Simulation summary

Calculations on a magnesium dopant on an erbium site in Er$_2$Ge$_2$O$_7$ [#92] with DFT-HSE06 (remark: 4f levels left out) yield a (+1/−1) charge transition level above the VBM of 1.22 eV and a (+1/−1) charge transition level below the CBM of 4.55 eV. With DFT-HSE06, we obtain for a hydrogen interstitial defect in Na$_2$Se$_3$ [#62] a (+1/−1) charge transition level above the VBM of 0.63 eV and a (+1/−1) charge transition level below the CBM of 0.77 eV.